Simulation summary

SiIN(CH3)2 adsorbed on Si-terminated NbSi2(10-12) was studied in rev-vdW-DF2 (remark: this method missed its lab check), where its formation energy (against CH4(g), NH3(g), SiH4(g), HI(g) and H2(g)) equals -0.87 eV.
N_O in low-density a-InGaZnO4 (5.53 g/cm³) (O site, original bond lengths 1.98 Å (Zn) and 2.15, 2.40, 2.40 Å (In)) was studied in HISS (remark: a learned potential made the glass; not checked against measurements, and a related check on crystals missed; a single hole may be bound too weakly; one site in one model), where its effective correlation energy U equals -0.58 eV.
Within ωB97M-V/SMD//B3LYP-D4, the aqueous cleavage of the Ge-O bond of GeCl3-OGeH3 (a cluster model of GeO2) by H2O2 (keeping its O-O bond) (3 further explicit waters, etchant at 1 mol/L, associative path) (remark: this method missed its lab check; in ωB97M-V/SMD it lies below a neighboring minimum, so is no barrier from that side) is found to have a Gibbs energy of the fifth transition state relative to the separated reactants (H transfer, 25 °C) of 51.7 kJ/mol and a Gibbs energy of the sixth transition state relative to the separated reactants (H transfer, 25 °C) of 48.4 kJ/mol.
Within harmonic transition-state theory on r2SCAN+rVV10//rev-vdW-DF2, Al(C2H5)3Br* -> Al(C2H5)3* + Br* on γ-TiAl(110) with Al termination (remark: the same calculation in rev-vdW-DF2 missed its lab check on barriers; the slab's lower magnetic state isn't used) is found to have a log10 of the forward rate constant in s⁻¹ (200 °C) of 7.5, a log10 of the forward rate constant in s⁻¹ (300 °C) of 8.5, a log10 of the forward rate constant in s⁻¹ (400 °C) of 9.2 and a log10 of the backward rate constant in s⁻¹ (300 °C, per site at unit coverages) of 7.4.